Calculated properties

| Crystal | Space group | Theory | Remark | Energy of mixing ΔE_mix (reference states: MgCdSi₂As₄ and MgCdSi₂Sb₄, both in space group I4̄) [meV per atom] |
|---|---|---|---|---|
| CdMgSi₂SbAs₃ | P1 | r2SCAN+rVV10 | doubtful: it includes the strain energy of another functional's geometry | 15.31 |